Within r2SCAN-D4//ωB97X-D3(BJ), the gas-phase DEA reaction SbFCl + e⁻ → SbCl + F⁻ (remark: not checked against measurements) is found to have a 0 K thermochemical threshold energy of 1.10 eV.
Within RPBE on r2SCAN+rVV10 geometries, a single Cd atom on free-standing graphene with a 3-atom vacancy cluster (trivacancy) (remark: not checked against measurements; a trap on the path costs more to leave; leaving the opening costs more) is found to have a through-plane migration barrier across the sheet from the landing site of 0.31 eV.
The reaction benzotriazole → C6H4N3* + H* (by N-H scission) on amorphous HfO2 with 6.7 OH/nm² (supercell area 1.19 nm², p_gas = 10 Pa) was studied in transition-state theory on HSE06-D3(BJ)//r2SCAN+rVV10 (remark: r2SCAN+rVV10 missed its lab check on sticking probabilities; one patch of a glass that a learned potential made), where its Arrhenius activation energy of the reaction from the adsorbed state at 250 °C equals 0.08 eV, its log10 k_fwd (k_fwd in s⁻¹, adsorbed reactant) at 250 °C equals 11.9, its log10 of the reverse rate constant in s⁻¹ at 250 °C equals 12.9 and its log10 of forward reaction events per site per second at 250 °C, disregarding the reverse reaction equals 4.3.
C_Si–P_Si in beta-Si3N4 (charge 0, spin 1/2, about C1 symmetry, nucleus: Si with 4 N at 1.75 to 1.78 Å, 2.99 Å from the atom with the most spin) was studied in PBEsol on HSE06 geometries, where its site spin magnetisation (Voronoi-cell integration) equals 0.028 electrons.
Within r²SCAN, an O atom (bonded to 4 In; 2.64 Å from the defect) at an O vacancy holding two H (charge 0; as two H on metals; the missing O was bonded to 3 In and 1 Zn; nearest metals Zn at 1.9 Å, In at 2.1 Å, In at 2.2 Å, In at 2.7 Å and Zn at 3.2 Å) in In-Zn-O in the amorphous phase (In:Zn at. ratio 1:1) (remark: not checked against measurements; a learned potential made the glass; with the core hole its sign may differ) is found to have an initial-state ΔBE(O 1s) vs. the O mean in the defect-free film of -0.27 eV and an initial-state contribution to the O 1s binding energy shift, referenced to the same atom with no defect present of -0.11 eV.
Within PBEsol ΔSCF on r2SCAN geometries, an added O atom (bonded to 1 Ti at 1.70 Å and 1 Si at 1.81 Å with an angle of 160°; 2.0 Å into the amorphous SiO2 from the electrode's outer plane) at interstitial O (2.0 Å into the amorphous SiO2 from the electrode's outer plane) in a stack of a-HfO2/a-SiO2 MIM structure (TiN(001) electrodes, added O dose of 1.7 × 10¹⁴ atoms/cm²) (remark: atoms' shifts narrowly missed their lab check; one small model of the interface; the shift's zero is unsure by a few tenths of an eV; includes this model's interface dipole) is found to have an O 1s core-level shift relative to the mean binding energy 3 to 5.5 Å from the metal in defect-free amorphous HfO2 of -1.59 eV, an O 1s initial-state BE shift relative to the average for atoms between 3 and 5.5 Å from the metal in pristine amorphous HfO2 of -1.09 eV and an O 1s ΔBE, final-state part (ref. mean line 3–5.5 Å from the metal in defect-free a-HfO2) of -0.50 eV.
Within PBE0-D3(BJ)//ωB97X-D3(BJ), gaseous Fe(PF3)⁻ (quartet, anion of: (trifluorophosphine)iron) is found to have a sextet–quartet electronic energy gap, E(sextet) − E(quartet) of 0.34 eV.
The reaction [C4H10O3P]* + Ru(dmbd)(CO)3 → [C4H10O3P]Ru(dmbd)(CO)2* + CO (Ru(dmbd)(CO)3 = tricarbonyl(2,3-dimethylbutadiene)ruthenium) at a full inhibitor layer of butylphosphonic acid (bound by BuPO3H2 → PC4H10O3* + ½ H2; 5.4 per nm²) on clean Cu(111) (supercell area 1.48 nm², p_gas = 10 Pa) was studied in transition-state theory on rev-vdW-DF2//r2SCAN+rVV10 (remark: not checked against measurements; from a constrained structure, not a true saddle; the final products' energy is unknown; with estimated vibrations), where its log10 of the site-normalised net rate (s⁻¹) at 150 °C, parallel reactions not considered equals -69.7, its log10 of the site-normalised net rate (s⁻¹) at 250 °C, parallel reactions not considered equals -57.1 and its log10 of the site-normalised net rate (s⁻¹) at 350 °C, parallel reactions not considered equals -48.5.
half-Heusler MgNiSb was studied in RPBE (remark: not checked against measurements), where its combined area of the spin-up and spin-down Fermi surfaces equals 28.3 Å⁻², its average Fermi velocity equals 6.87 ×10⁵ m/s and its density of states at the Fermi level equals 0.519 states/(eV atom).
Cd on Al's site in B2 RuAl (Pm-3m) was studied in r²SCAN (remark: not checked against measurements), where its elastic dipole P, with P_ij = P δ_ij (positive for expansion of the host) equals 8.6 eV.
a Ge-centred dangling bond with O₂Ge back-bonds near the interface of GeO2 on Ge(001), model #2 (1.1 Å into the amorphous GeO2 from interface 1, total charge 0, reaction: Ge• + HF → Ge-F + H) was studied in HSE06 (remark: one path at one site in one model; an end point may not be fully relaxed; not checked against measurements), where its final-state energy on the reaction path, measured from the unreacted neutral dangling bond and isolated HF equals 1.06 eV and its energy of the separated products relative to the separated reactants equals 0.98 eV.
Within r²SCAN, C_O–Si_Hf in monoclinic HfZrO4 (Pc) (alloy with ordered site occupancies, energetically preferred defect structure taken separately for each charge) (remark: not checked against measurements) is found to have a relaxation volume for q = +2, E_F at the VBM of -2.0 Å^3, a relaxation volume in charge state +2 with the Fermi level at the conduction band minimum of 2.2 Å^3, a dΔE_f/dε for (001) in-plane biaxial strain (positive in tension), q = +2, ε_F = 0 at the VBM of 131 meV/% and a strain derivative of the defect formation energy under uniaxial tension along [100], charge state +2, Fermi level at the VBM of -12 meV/%.
An In atom (neighbours O at 2.08, 2.11, 2.12, 2.22 and 2.24 Å; nearest metal In at 3.27 Å; 4.89 Å from the defect) at an O vacancy (charge +1; the missing O was bonded to 3 In and 1 Zn; nearest metals In at 1.7 Å, Zn at 2.4 Å, In at 2.7 Å, In at 2.9 Å and In at 2.9 Å) in amorphous In-Zn oxide (In:Zn = 5:1) was studied in HSE06 on r2SCAN geometries (remark: not checked against measurements; a learned potential made the glass; it may ionize in a larger cell; this method's Ga and In couplings were 30 to 70% too small in two measured radicals; the isotropic part lacks core polarization; this form is never the stable one in HSE06), where its A_iso(¹¹⁵In) equals 200 MHz, its weakest principal hyperfine coupling to the indium-115 nucleus equals 196 MHz, its ¹¹⁵In hyperfine interaction along the principal axis of second-strongest coupling equals 197 MHz and its principal ¹¹⁵In hyperfine coupling constant of greatest magnitude equals 207 MHz.
Within PBEsol, perovskite SrTiO3 with 1 Ti replaced by Mg and 2 Sr by La in a supercell of 4 formula units (lowest-energy config. found, stress = 0, SG P1, pseudocubic a ≤ b ≤ c, single domain, 0 K, const. strain) (remark: the same calculation in r2SCAN+rVV10 missed its lab check; the cell is polar, so this may be a frozen ferroelectric's response; omits the quantum motion that keeps real SrTiO3 non-polar) is found to have an orientationally averaged static dielectric constant of 90.1, an a-axis static dielectric constant of 151, a static permittivity ε_b of 59.5 and a static permittivity ε_c of 60.3.
the elementary step H2O* + Cl* → HCl* + OH* on Ni/Si-terminated NiSi(111) was studied in rev-vdW-DF2 (remark: not checked against measurements), where its surface reaction energy ΔE, each adsorbate in its own cell equals 0.49 eV.
Within RPBE//rev-vdW-DF2, the dissociation of adsorbed CH2CHCHC into adsorbed CHCHCHC and H on Mo(110) (remark: not checked against measurements) is found to have a surface reaction energy ΔE, each adsorbate in its own cell of -0.60 eV.